First-principles data

| Formula | Space group | Case | Method | Remark | Result |
|---|---|---|---|---|---|
| NbN | P-6m2 | Si on Nb's site, rich limits set by the pure elements or spontaneous vacancies, ignoring other compounds | r2SCAN | not checked against measurements | E_sol(Si), Nb-rich, μ_Si = E_bulk(Si) 4.48 eV; E_sol(Si), N-rich, μ_Si = E_bulk(Si) 1.82 eV |
| gas-phase dissociative electron attachment e⁻ + TeH(tBu) → Te(tBu) + H⁻ | - | - | B2GP-PLYP-D3(BJ)//ωB97X-D3(BJ) | not checked against measurements | 0 K thermochemical threshold energy 2.13 eV |
| a-InGaZnO4 (cooling rate 270 K/ps) | - | O atom (bonded to 1 In, 1 Ga and 1 Zn; 2.78 Å from the defect) at interstitial H (charge -1; as H on metal; nearest metals Ga at 1.7 Å, Ga at 1.8 Å, Ga at 2.5 Å, In at 2.8 Å and Ga at 3.2 Å) | HSE06 on r²SCAN geometries | such values missed their lab check; a learned potential made the glass; usually not the lowest form at this charge; includes a lasting rearrangement of the glass | oxygen-17 quadrupolar coupling C_Q 4.13 MHz |
| aqueous cleavage of the Ge-Cl bond of Ge(OH)3-Cl by H2O2 (keeping its O-O bond) | - | 3 extra explicit H2O, [etchant] = 1 M, associative pathway | r²SCAN-D4/SMD//B3LYP-D4 | this method missed its lab check; the change with temperature is unreliable | log10 of the per-bond transition state theory rate in s⁻¹ at 80 °C in 1 M etchant 6.0 |
| amorphous oxide of indium, tin and zinc, metal atomic ratio 3:1:2 | - | - | HSE06 | a learned potential made the glass; not checked against measurements | In contribution to the valence band maximum 3 %; Sn contribution to the valence band maximum 1 %; Zn contribution to the valence band maximum 11 %; O contribution to the valence band maximum 85 % |
| GeSi3 | P-4m2 | Gd on Ge's site, an ordered alloy, with the pure elements as reservoirs | rev-vdW-DF2 with HSE06 band edges | not converged with the cell's size; the guest's 4f shell is frozen; not checked against measurements | formation energy with the Fermi level at midgap 2.16 eV; equilibrium charge state for a mid-gap Fermi level -1 e |
| the gas-phase reaction SeCl(hmds) → SeCl + hmds | - | hmds: bis(trimethylsilyl)amido | PBE0-D3(BJ) | not checked against measurements | bond dissociation enthalpy at 298 K 275.3 kJ mol⁻¹; entropy change of the reaction at 298 K and 1 bar 190 J/(mol K) |
| Sn-doped polar orthorhombic HfO2 (Pca2₁) with Sn on 3.12% of cation sites | - | zero external stress, one Hf31SnO64 SQS supercell, one domain, index 1 for the long axis and 3 for the polar axis, pointing along P relative to fluorite | PBEsol | not checked against measurements | elastic constant C11 381 GPa; elastic constant C22 397 GPa; elastic constant C33 387 GPa; elastic constant C23 130 GPa; elastic constant C13 113 GPa; elastic constant C12 149 GPa |
| ligand-exchange intermediate for TaI5(g) + AlCl3(g) → TaClI4(g) + AlCl2I(g) | - | total spin 0, having both the existing and the new bonds | PW6B95-D3(BJ)//ωB97X-D3(BJ) | not checked against measurements | H(298 K) − ΣH(free reactants, 298 K) -102.9 kJ mol⁻¹ |
| NbSi2 | P6222 | substitutional carbon impurity at the silicon site (C(Si)) | r2SCAN | - | point-defect relaxation volume from a 243-site supercell calculation -7.1 Å3; distance from the point-defect atom to the closest silicon atom 2.28 Å; off-center displacement of the C defect atom 0.22 Å; Q_Bader(C), defect atom -1.24 e |
| *Al(C2H5)2 + *RhCl(CO)2 → *Al(C2H5)2Cl + *Rh(CO)2 on the mixed Al/Rh-terminated RhAl(110) surface | - | - | RPBE//rev-vdW-DF2 | this method puts whole depositions too far uphill | reaction energy relative to isolated adsorbed species, without coadsorbate interactions -0.83 eV |
| one added water molecule (whole or as two hydroxyls) in amorphous In-Zn oxide (In:Zn = 1:2) | - | at a site beside a void where it rests at charge 0 as two hydroxyls, with O bonded to Zn at 2.02 Å, In at 2.15 Å, In at 2.26 Å, and O bonded to Zn at 2.01 Å, Zn at 2.04 Å, In at 2.16 Å, Fermi level at the conduction band minimum, against water vapour | DD-PBE0 | a learned potential made the glass; not checked against measurements, and a related check on crystals missed; without dispersion; one site in one model | ΔE_f (charge 0) -0.83 eV |
| amorphous In-Ga-Zn oxide (In:Ga:Zn = 10:1:1) | - | In atom (bonded to 5 O; to 6 O without the defect; 2.29 Å from the defect) at an O vacancy (charge +2; the missing O was bonded to 4 In; nearest metals In at 2.3 Å, In at 2.4 Å, In at 2.4 Å, In at 2.8 Å and In at 3.4 Å) | r2SCAN | such values missed their lab check, which had only other elements; a learned potential made the glass | ¹¹⁵In NMR quadrupolar coupling parameter C_Q 291 MHz; EFG asymmetry parameter η 0.57 |
| amorphous Ga2O3 | - | O atom (bonded to 3 Ga; 3.35 Å from the defect) at interstitial H (charge -1; as a hydroxyl; nearest metals Ga at 2.4 Å, Ga at 2.7 Å, Ga at 2.8 Å, Ga at 2.9 Å and Ga at 3.1 Å) | r2SCAN | such values missed their lab check; a learned potential made the glass; metals trap two of the electrons, and in HSE06 such forms are almost never as stable as charge +1 | oxygen-17 quadrupolar coupling C_Q 6.02 MHz; EFG asymmetry parameter η 0.18 |
| interface between hcp Ru(0001) and fcc Ir(111) | - | layers bottom-up, max. strain 0.3%, close-packed directions parallel | PBEsol+SOC + Landauer transport | the same calculation in r2SCAN missed its lab check; an idealized interface | specific resistance 0.319 fΩ m²; mean reflection coefficient for electrons arriving from the bottom Ru layer 31.7 %; mean electron reflection probability for incidence from the upper Ir 39.1 %; areal Landauer conductance 1.112 ×10¹⁵ S/m² |
| gas-phase ligand exchange Cu(iPr-amd) + AlH(CH3)2 → CuH + Al(iPr-amd)(CH3)2 | - | iPr-amd: N,N'-diisopropylacetamidinate | transition-state theory with Eckart tunneling on ωB97M-V//ωB97X-D3(BJ) | not checked against measurements; in ωB97M-V at 300 °C it's limited by collisions, so only an upper bound; overstated, as the saddle lies below the reactants | base-10 logarithm of the limiting high-pressure rate constant k_∞ in cm³ molecule⁻¹ s⁻¹ at 100 °C -9.5; base-10 logarithm of the limiting high-pressure rate constant k_∞ in cm³ molecule⁻¹ s⁻¹ at 200 °C -9.4; base-10 logarithm of the limiting high-pressure rate constant k_∞ in cm³ molecule⁻¹ s⁻¹ at 300 °C -9.4; base-10 logarithm of the limiting high-pressure rate constant k_∞ in cm³ molecule⁻¹ s⁻¹ at 400 °C -9.4 |